Calculated properties

- tantalum trialuminide, film with its surfaces parallel to the (100) planes, about 8 Å thick: r2SCAN meta-GGA density of states within about 0.2 eV of the Fermi level 0.474 states/eV per atom
- ZrTa2C3 (space group P-3m1): WC density of states within about 0.2 eV of the Fermi level 0.282 states/eV per atom
- cuprostibite (dicopper antimonide), (100) surface plane, 8.1 Å film: revPBE density of states within about 0.2 eV of the Fermi level 0.384 states/eV per atom
- Zr<sub>3</sub>CN<sub>2</sub> (space group P-3m1, trigonal): RPBE density of states within about 0.2 eV of the Fermi level 0.298 states/eV per atom
- Ni<sub>2</sub>TlS<sub>2</sub>, film with its surfaces parallel to the (101) planes, about 7 Å thick: DFT (PBEsol) density of states within about 0.2 eV of the Fermi level 0.957 states/eV per atom
- (0001)-oriented rhombohedral nickel subsulphide surface, 4.7 Å film: DFT (PBE) density of states within about 0.2 eV of the Fermi level 1.272 states/eV per atom
- (100)-oriented SnPb<sub>2</sub>CGe<sub>2</sub> surface (space group I-4m2, tetragonal), 4.2 Å film: DFT (PBE) (remark: doubtful) density of states within about 0.2 eV of the Fermi level 0.079 states/eV per atom
- titanium(IV) sulfide (space group P-3m1, trigonal): DFT (PBEsol) density of states within about 0.2 eV of the Fermi level 0.195 states/eV per atom, mean Fermi velocity 3.510 10⁵ m/s